DFT results

Task: estimate the r2SCAN+rVV10 result for a Sb-for-Te substitution (Sb_Te) (site 4 of 5) in Mo₂SSe₂Te₅W₂ (No. 8) (on 1 of 10 sublattice sites) (remark: doubtful: the moment doesn't fit the electron count, so bands are partly filled on this k-mesh).
Answer: M_tot per cell 0.864 Bohr magnetons and maximum spin magnetic moment on a single atom 0.113 Bohr magnetons

Q: What does PBE+D3(BJ) give for a Ge-for-Ga substitution (Ge_Ga) (site 2 of 3) in AlGa₃O₆ (No. 146) (16.7% Ge-doped) (remark: doubtful: the moment doesn't fit the electron count, so bands are partly filled on this k-mesh)?
A: The M_tot per cell is 0.695 Bohr magnetons and the maximum spin magnetic moment on a single atom is 0.190 Bohr magnetons.

Task: estimate the DFT-PBEsol result for a P-for-O substitution (P_O) (site 4 of 6) in CdO₆Zn₅ (No. 156) (16.7% P-doped) (remark: doubtful).
Answer: M_tot per cell 0.124 Bohr magnetons and maximum spin magnetic moment on a single atom 0.042 Bohr magnetons

Q: What does revPBE+D3(BJ) give for a neutral F vacancy (V_F) in F₂H₂KRb₃ (No. 139) (periodic cell with 32 atoms)?
A: The M_tot per cell is 1 Bohr magnetons and the maximum spin magnetic moment on a single atom is 0.156 Bohr magnetons.